Calculated properties

[HSE06 hybrid DFT] Mg3ZnCd2S3Se3 (Cm): mixing enthalpy with respect to Cm MgZnSSe and Cm MgCdSSe = -2.604 meV/atom